We ran ωB97M-V//r2SCAN+rVV10 with a CCSD(T) cluster correction on the reaction GaCl3(g) + H* → GaCl2* + HCl(g) (exchange with a surface group; the two bonds swap partners) at a surface Si atom on H-covered Si(111) (1.15 nm² cell) (remark: not checked against measurements) and found that its adsorption energy before reaction (negative if bound) is -0.55 eV, its overall reaction energy, from separated reactants to separated products is 0.18 eV, its reaction energy excluding product desorption (separated reactants to adsorbed products) is -0.07 eV and its product desorption energy is 0.25 eV.